Computed values

crystal  symmetry  case  method  remark  result
M'-lutetium orthotantalate  P2/c  -  r²SCAN  -  frequency of the lowest Γ-point optical mode (negative values denote imaginary frequencies) 93.31 cm⁻¹; average lattice thermal conductivity at 300 K 4.784 W/(m K); orientation-averaged phonon thermal conductivity at 300 K for isotopically pure material 4.787 W/(m K)
ordered Ge$_{0.2}$Si$_{0.8}$C  I-4m2  at the lattice parameters of SnSi$_4$C$_5$  WC  -  calculated band gap E$_g$ 1.28 eV
WAlO$_4$  C2/m  -1% biaxial strain parallel to (001)  HSE  -  distance from O to its farthest first-shell neighbor 2.011 angstrom; lattice strain Δd/d$_0$ of the (001) planes 0.965 %
Cd$_2$ZnSeTe$_2$  I-4m2  +2.4% [001]/[100] shear strain  B1WC  doubtful: the k-mesh, or the interpolation on it, may be too coarse  calculated direct gap E$_g$,dir 1.356 eV